NbS2 (niobium(IV) sulfide), Te on the S site in a sheet, 1 in 24
functional: PBEsol
remark: doubtful
work function φ: 5.24 eV